{"formula": "wurtzite AlN", "sg": "No. 186", "case": "B-Be pair (BAl–BeAl), charge 0, spin 1/2, about C1 symmetry, nucleus: Al with 4 N at 1.86 to 1.96 Å, 1.96 Å from the atom with the most spin", "xc": "r²SCAN on HSE06 geometries", "remark": "the isotropic part lacks core polarization", "²⁷Al isotropic hyperfine coupling constant [MHz]": -24.6, "²⁷Al anisotropic hyperfine constant b (A∥ = a + 2b) [MHz]": 0.87}